Calculations on aqueous [Ir(OH)(H2O)5]²⁺ (octahedral, singlet) with ωB97M-V/SMD//B3LYP-D4 with no outer waters yield an Ir-OH bond order (Wiberg) of 0.58, a lowest Ir–O(H2O) WBI of 0.28 and a WBI_max(Ir–OH₂) of 0.38.